First-principles data

compound  system  theory  remark  Bader charge of Rh (ground state) [e]  Bader charge of Rh (with the core hole, counting its charge) [e]  range of the initial-state Rh 3d5/2 shifts over the like atoms (highest less lowest) [eV]
clean Rh(111)  surface Rh atom (bonded to 9 Rh, and to C of the adsorbate; level with the adsorbate-free surface's top heavy atom; one of 6 alike) beside reacted InMe3 (split into CH3In (on Rh) and 2 × CH3 (on Rh)), coverage 1.01 per nm²  r2SCAN on r2SCAN+rVV10 geometries  other products may be lower  0.04  -0.07  0.08